Computed values

Experiment gives In (phase not stated) a mean surface energy of 0.674 J/m² (high temperature, printed temperature unit doubtful). PBE+D3 predicts that the (10-10) surface of In [P63/mmc] (11.6 Å film) has a surface energy of 0.45 J/m2. PET-MAD-S 1.6 (machine-learned potential) predicts that the (11-20) surface of WMoN2 [P3m1] (8.7 Å film) has a surface energy of 1.36 J/m2. AM05 gives β-MoSi2(0001) surface [P6_222] (4.4 Å film) (remark: doubtful: it includes the strain energy of another functional's geometry) a surface energy of 2.35 J/m2. r2SCAN predicts that CuZrSiP(100) surface [P4/nmm] (3.6 Å film) (remark: doubtful: it includes the strain energy of another functional's geometry) has a surface energy of 1.67 J/m2. PBE predicts that a (010) slab of YTaO4 (yttrium tantalum oxide) [P2_1/c] (9.9 Å film) has a surface energy of 0.89 J/m2. LDA gives wurtzite CdS(11-20) surface (8.4 Å film) (remark: doubtful: it includes the strain energy of another functional's geometry) a surface energy of 0.46 J/m2. LDA gives the (11-20) surface of Sn2CGe [R3m] (3.9 Å film) a surface energy of 0.67 J/m2. revPBE gives a (001) slab of TiVSi4 (titanium vanadium silicide) [P2/c] (4.1 Å film) (remark: doubtful: it includes the strain energy of another functional's geometry) a surface energy of 2.07 J/m2. PET-OMAD-S (machine-learned potential) gives Si2CN4(100) surface [Aea2] (8.3 Å film) a surface energy of 1.27 J/m2. optB86b-vdW predicts that the (11-20) surface of HgZnS2 [R3m] (7.9 Å film) (remark: doubtful: it includes the strain energy of another functional's geometry) has a surface energy of 0.40 J/m2. LDA gives a (010) slab of InGaAlN3 (indium gallium aluminum nitride) [Cm] (4.9 Å film) (remark: doubtful: it includes the strain energy of another functional's geometry) a surface energy of 2.12 J/m2. PBEsol gives FeB-type TiSi(010) surface (9.1 Å film) a surface energy of 2.18 J/m2. PBEsol gives a (11-20) slab of Ru2Ni intermetallic [P-3m1] (5.3 Å film) a surface energy of 2.97 J/m2. revPBE predicts that B2 MnNi(110) surface (4.1 Å film) (remark: doubtful: it includes the strain energy of another functional's geometry) has a surface energy of 1.83 J/m2. PET-OMat-S (machine-learned potential) gives a (010) slab of PdCuSn2 intermetallic [Pnnm] (10.6 Å film) a surface energy of 0.69 J/m2. LDA predicts that a (100) slab of Ta2W intermetallic [Fmmm] (6.4 Å film) (remark: doubtful: it includes the strain energy of another functional's geometry) has a surface energy of 3.91 J/m2. PET-MAD-S 1.6 (machine-learned potential) gives the (11-20) surface of InBP2 [R3m] (5.5 Å film) a surface energy of 0.32 J/m2. BLYP gives a (101) slab of PtSi4 (platinum silicide) [P4/nbm] (3.6 Å film) (remark: doubtful: it includes the strain energy of another functional's geometry) a surface energy of 0.27 J/m2. PBE predicts that a (11-20) slab of HfTaN2 (hafnium tantalum nitride) [P-6m2] (9.1 Å film) has a surface energy of 2.31 J/m2. r2SCAN gives a (0001) slab of Zr3C2 (zirconium carbide) [R-3c] (10.7 Å film) a surface energy of 1.16 J/m2. When Co (Fm-3m) is measured, the mean surface energy is 2.282 J/m² (high temperature, near melting point). EAM (force field) predicts that Co(001) surface [Fm-3m] (12.3 Å film) has a surface energy of 2.47 J/m2. revPBE gives a (110) slab of InSb (indium antimonide) (4.7 Å film) (remark: doubtful: it includes the strain energy of another functional's geometry) a surface energy of 0.22 J/m2. LDA gives a (100) slab of TiRuO4 (titanium ruthenium oxide) [P-42_1m] (7.0 Å film) (remark: doubtful: it includes the strain energy of another functional's geometry) a surface energy of 1.75 J/m2. LDA gives HgSO4(100) surface [Pmn2_1] (6.6 Å film) a surface energy of 0.47 J/m2.